Computed values

We ran r2SCAN on TlInSe2 in R-3m and found that its optical permittivity ε_opt is 10.79, its min. optical phonon freq. is 40 cm^-1, its highest Γ-point phonon frequency including LO–TO splitting is 200 cm^-1, its largest principal refractive index is 3.59 and its mean Born dynamical charge on In is 4.28 e.
When Bi2MgTiO6 in P2_1/c is calculated with HSE06, the optical permittivity ε_opt is 6.03, the frequency of the softest optical mode at the Brillouin-zone center is -59 cm^-1 and the highest Γ-point phonon frequency including LO–TO splitting is 677 cm^-1.
When Ba2ScPaO6 in C2/m is calculated with LDA, the optical permittivity ε_opt is 4.74, the frequency of the softest optical mode at the Brillouin-zone center is 50 cm^-1, the highest Γ-point phonon frequency including LO–TO splitting is 763 cm^-1 and the average frequency ω_avg of the polar lattice vibrations is 157 cm^-1.
We ran PBEsol on SiO2 in Ia-3d and found that its optical permittivity ε_opt is 2.29, its frequency of the softest optical mode at the Brillouin-zone center is 65 cm^-1, its highest Γ-point phonon frequency including LO–TO splitting is 1216 cm^-1 and its wavenumber span over which the real part of the dielectric function ε1 is negative, within 770 to 1250 cm⁻¹ is 154 cm^-1. When SiO2 (α-quartz, P3121) is measured, the electronic permittivity is 2.4.